Task: estimate the scalar-relativistic ωB97M-V result for an isolated pair of neutral C and Ar atoms (lowest electronic state found, head-on collision, by centre-of-mass energy) (remark: not checked against measurements).
Answer: distance of closest approach (at 1 eV) 1.787 Å, distance of closest approach (at 3 eV) 1.489 Å, distance of closest approach (at 10 eV) 1.202 Å, distance of closest approach (at 30 eV) 0.977 Å, distance of closest approach (at 100 eV) 0.743 Å and distance of closest approach (at 300 eV) 0.510 Å